Within r2SCAN meta-GGA, a sheet of ZrSnSe4 (P2/c) (2 layers) is found to have an EA of 5.57 eV.

The (110) facet of cesium chromium telluride (Cs4CrTe4) (I-42m) (film thickness 15.9 Å) was studied in BEEF-vdW, where its EA equals 3.14 eV.

Within r2SCAN meta-GGA, the (010) surface of Cs2GeSeTe (P21/m) (6.6 Å film) is found to have an EA of 1.82 eV.

Within r2SCAN meta-GGA, the (11-20) surface of Ti3Pt2NiGe3 (P3m1) (8.2 Å film) is found to have an EA of 4.16 eV.

Within DFT-LDA, a 2D slab of Sn4TeS7 (P3m1) (2 layers thick) (remark: doubtful) is found to have an EA of 5.88 eV.

The (010) facet of cadmium mercury sulfide (CdHg2S3) (Cc) (film thickness 12.4 Å) was studied in r2SCAN meta-GGA, where its EA equals 4.86 eV.

The (100) facet of scandium indium gallium nitride (ScIn3GaN5) (Imm2) (film thickness 3.4 Å) was studied in DFT (PBEsol) (remark: doubtful: the cells may differ in a second way, such as a distortion that only some of them made, so their differences needn't come from the stated change), where its EA equals 3.81 eV.

a Cs2Po5(001) slab (C2/m) (film thickness 15.9 Å) was studied in vdW-DF-C09, where its EA equals 2.98 eV.

Within N12-SX, a Cd2Zn3Se2Te3(010) slab (Cm) (film thickness 6.4 Å) is found to have an EA of 3.22 eV.

A 2D slab of BiSbTe3 (R3m) (2 layers thick) was studied in r2SCAN+D3(BJ) (remark: doubtful), where its EA equals 4.39 eV.

Within MS1, the (101) facet of rubidium osmium oxide (Rb2OsO4) (I-42m) (film thickness 15.2 Å) is found to have an EA of 2.36 eV.

Within HSE06 hybrid DFT, a Sr3SeTe2(010) slab (Immm) (film thickness 13.0 Å) is found to have an EA of 2.24 eV.

Within MS1, the (010) surface of Cd3Hg2S2Te3 (Cm) (4.4 Å film) is found to have an EA of 3.65 eV.

Within HSE06 hybrid DFT, the (100) facet of lead cadmium sulfide (Pb3CdS4) (Imm2) (film thickness 6.1 Å) is found to have an EA of 4.16 eV.

a Rb2TiBr4I2(010) slab (C2/m) (film thickness 15.0 Å) was studied in AM05, where its EA equals 4.47 eV.

A 2D slab of indium gallium selenide (InGaSe3) (Cmc2_1) (2 layers thick) was studied in rVV10, where its EA equals 5.39 eV.

The (10-10) facet of magnesium sulfide (MgS) (P6_3mc) (film thickness 6.9 Å) was studied in HSE06@PBE, where its EA equals 3.53 eV.

Within HSE06 hybrid DFT, an intermetallic KBaBi(11-20) slab (P6_3/mmc) (film thickness 12.1 Å) is found to have an EA of 2.39 eV.

a Cs2HgClBr3(100) slab (Immm) (film thickness 8.2 Å) was studied in DFT (PBEsol), where its EA equals 3.87 eV.

a Ba2NiB2O6(100) slab (C2/m) (film thickness 12.3 Å) was studied in N12-SX, where its EA equals 1.10 eV.

Within DFT-LDA, the (100) facet of thallium zinc fluoride (Tl2ZnF4) (I4/mmm) (film thickness 8.2 Å) is found to have an EA of 2.80 eV.

Within r2SCAN meta-GGA, a Hf2CN4(11-20) slab (P-3m1) (film thickness 7.0 Å) is found to have an EA of 2.72 eV.

The (10-11) surface of Y2Se3 (R-3c) (11.7 Å film) was studied in WC, where its EA equals 3.70 eV.

a MgIn2Po4(101) slab (I-42m) (film thickness 5.7 Å) was studied in r2SCAN+D3(BJ)-ATM, where its EA equals 4.28 eV.